Calculated properties

Compound  Symmetry  System  Functional  Remark  Result
amorphous InGaO_x (In/Ga = 1/5)  -  Ga atom (bonded to 5 O; 3.46 Å from the defect) at an O vacancy holding one H (charge +1; as H on metal; the missing O was bonded to 1 In and 2 Ga; nearest metals Ga at 1.7 Å, Ga at 1.8 Å, In at 2.6 Å, Ga at 3.3 Å and In at 3.7 Å)  DFT-r2SCAN  such values missed their lab check; a learned potential made the glass  nuclear quadrupole coupling constant C_Q of ⁷¹Ga -17.1 MHz; quadrupolar asymmetry 0.32
bare Rh(111)  -  Ni atom (in C3NiO3; bonded to 3 C, and to 3 Rh of the surface) of the adsorbed product of the step Ni(CO)4 → Ni(CO)3* + CO*, coverage 1.01 per nm²  r²SCAN on r²SCAN+rVV10 geometries  the product may have lower forms  ground-state Bader charge of Ni 0.45 e; final-state partial charge on Ni from Bader analysis, including the charge of the core hole 0.52 e; Bader electrons gained by the adsorbate upon core-hole creation (overestimates the charge transfer) 0.85
the reaction COH* → CO* + H* on Si/Ti-terminated Ti5Si3(0001)  -  -  optB88-vdW//rev-vdW-DF2  the same calculation in rev-vdW-DF2 missed its lab check; the program warned about an electronic state  forward barrier E$_a$,fwd, referenced to the adsorbed reactant 0.33 eV
amorphous In$_3$GaZn$_2$O$_8$ with an amorphous HfO$_2$ overlayer  -  In atom (bonded to 5 O at 2.05 to 2.25 Å; 2.4 Å from the defect's centre; 4.4 Å into the amorphous In3GaZn2O8 from the interface) at interstitial H (charge +1; 6.2 Å into the amorphous In3GaZn2O8 from the interface) in a stack  PBEsol ΔSCF on HSE06 geometries  atoms' shifts narrowly missed their lab check; one small model of the interface  indium 3d binding energy minus its average over the interior of the amorphous In$_3$GaZn$_2$O$_8$ lacking the defect 0.40 eV; In 3d ΔBE (initial-state part, ref. mean BE inside a-In$_3$GaZn$_2$O$_8$ without the defect) 0.46 eV; In 3d binding energy shift arising from final-state effects, relative to the average line inside the amorphous In$_3$GaZn$_2$O$_8$ in the absence of the defect -0.06 eV
ZrC  Fm-3m, cubic  Pd diffusion by exchange with a vacancy, C-site species + V_C pair, chemical-potential range cut off by elemental precipitation or spontaneous vacancies, stability against other compounds not imposed  RPBE on r²SCAN geometries  the same calculation in r2SCAN missed its lab check; diffusion in real samples may be far faster  E$_a$ for diffusion, equilibrium c$_v$, Zr-rich 2.76 eV; E$_a$ for diffusion, equilibrium c$_v$, C-rich 3.64 eV
GaAs  F-43m  B on Ga's site at the As core of the Lomer edge dislocation, Burgers vector 1/2⟨110⟩, line along ⟨110⟩, glide plane (001), core structure: 5/7 ring, one defect per 16.0 Å of line  DFT-r2SCAN  this method missed its lab check in Si; the crystal between the cell's cores is strongly sheared  E$_b$ to the dislocation (E$_b$ > 0 attractive), E$_F$ − E$_{VBM}$ = 0.24 eV 0.97 eV; E$_b$ to the dislocation (E$_b$ > 0 attractive), E$_F$ − E$_{VBM}$ = 0.37 eV 0.97 eV
zinc blende SiC  -  point defect $\mathrm{W_{Si}}$, 3C polytype, charge +1, spin 1/2, about D2d symmetry, nucleus: Si with 4 C at 1.88 to 1.89 Å, 6.18 Å from the atom with the most spin, mean of 8 alike  r²SCAN on HSE06 geometries  the isotropic part lacks core polarization  Si-29 contact hyperfine constant -2.41 MHz; anisotropic ²⁹Si hyperfine constant b (A∥ = a + 2b) -0.18 MHz
HfZrO$_4$  Pc, monoclinic  point defect $\mathrm{Sr_{Hf}}$, overall spin moment 0 μB when the defect charge is 0, 1 μB when it is -1  DFT-HSE06  a lower electronic state was found; one charge is never the lowest (negative U); from an extrapolated curve; such barriers missed their lab check, and real ones can be far lower  classical electron-capture energy barrier from the crossing of the configuration-coordinate curves, initial charge 0 0.00 eV; Marcus-theory energy barrier to electron capture, initial charge 0 0.07 eV